Simulation summary

non-crystalline SiO2 with 4.1 surface OH groups per square nanometer, HfCl4 adsorbed on a full inhibitor layer of octylphosphonic acid (bound by OctPO3H2 + OH* → PC8H18O3* + H2O; 4.1 per nm²), less one molecule per cell,, 1.45 nm² cell | r2SCAN+rVV10 (remark: it binds more strongly between the inhibitors; one patch of a glass that a learned potential made; the reference layer relaxed to a lower form; the slab has a lower form) | minimum Hf(molecule)–H(inhibitor) distance: 2.65 Å | height of the precursor Hf atom above the topmost heavy atom of the undisturbed layer: -1.7 Å | adsorbate net charge from Bader analysis: 0.01 e
clean Ru(0001), HfCl4 adsorbed on a full inhibitor layer of (dimethylamino)dimethyl(octyl)silane (bound by SiMe2(nOct)(NMe2) → SiC12H28N* + ½ H2; 1.9 per nm²), less one molecule per cell,, 1.57 nm² cell | r2SCAN+rVV10 (remark: it binds more strongly between the inhibitors; the reference layer relaxed to a lower form) | minimum Hf(molecule)–H(inhibitor) distance: 3.37 Å | height of the precursor Hf atom above the topmost heavy atom of the undisturbed layer: 1.6 Å | adsorbate net charge from Bader analysis: 0.00 e
bare W(110), tetrakis(dimethylamido)hafnium adsorbed on a full inhibitor layer of 1,2-ethanedithiol (bound by ethanedithiol → C2H5S2* + ½ H2; 3.4 per nm²), 1.48 nm² cell | r2SCAN+rVV10 | minimum Hf(molecule)–H(inhibitor) distance: 3.01 Å | height of the precursor Hf atom above the topmost heavy atom of the undisturbed layer: 3.2 Å | adsorbate net charge from Bader analysis: -0.01 e
clean Ir(111), HfCl4 adsorbed on a full inhibitor layer of butanethiol (bound by BuSH → C4H9S* + ½ H2; 5.7 per nm²), 1.59 nm² cell | r2SCAN+rVV10 | minimum Hf(molecule)–H(inhibitor) distance: 2.82 Å | height of the precursor Hf atom above the topmost heavy atom of the undisturbed layer: 2.9 Å | adsorbate net charge from Bader analysis: 0.00 e
non-crystalline HfO2 with 6.7 surface OH groups per square nanometer, (cyclopentadienyl)tris(dimethylamido)hafnium adsorbed on a full inhibitor layer of trimethoxy(phenyl)silane (bound by SiPh(OMe)3 + H* → SiC8H11O2* + CH4O; 2.5 per nm²), less one molecule per cell,, 1.19 nm² cell | r2SCAN+rVV10 (remark: one patch of a glass that a learned potential made; the reference layer relaxed to a lower form) | minimum Hf(molecule)–H(inhibitor) distance: 3.24 Å | height of the precursor Hf atom above the topmost heavy atom of the undisturbed layer: 0.1 Å | adsorbate net charge from Bader analysis: 0.02 e
bare Co(0001), tetrakis(dimethylamido)hafnium adsorbed on a full inhibitor layer of butylphosphonic acid (bound by BuPO3H2 → PC4H10O3* + ½ H2; 5.4 per nm²), 1.47 nm² cell | r2SCAN+rVV10 | minimum Hf(molecule)–H(inhibitor) distance: 3.45 Å | height of the precursor Hf atom above the topmost heavy atom of the undisturbed layer: 4.0 Å | adsorbate net charge from Bader analysis: 0.01 e
bare cubic TaN(100), distorted, HfCl4 adsorbed on a full inhibitor layer of acetic acid (bound by AcOH → C2H3O2* + ½ H2; 5.2 per nm²), 1.54 nm² cell | r2SCAN+rVV10 (remark: its electronic state is in doubt; the ideal slab's distortion is peculiar to this cell) | minimum Hf(molecule)–H(inhibitor) distance: 3.22 Å | height of the precursor Hf atom above the topmost heavy atom of the undisturbed layer: 3.5 Å | adsorbate net charge from Bader analysis: -0.16 e